{"formula": "the gas-phase dissociative ionization e⁻ + Ge(OH)(dmap) → Ge(OH) + dmap⁺ (rearranged) + 2 e⁻", "case": "dmap: 1-dimethylamino-2-propoxo", "xc": "ωB97M-V//ωB97X-D3(BJ)", "remark": "not checked against measurements", "thermochemical reaction threshold ΔE(0 K) [eV]": 9.22}
{"formula": "dissociative electron attachment to gas-phase ZnHI yielding ZnI⁻ + H", "xc": "B2GP-PLYP-D3(BJ)//ωB97X-D3(BJ)", "remark": "not checked against measurements", "thermochemical reaction threshold ΔE(0 K) [eV]": 0.86}